When CoNiFe14N4 (cobalt nickel iron nitride) in I4/mmm is calculated with PET-OMat-S (machine-learned potential), the volume is 11 Å³ per atom.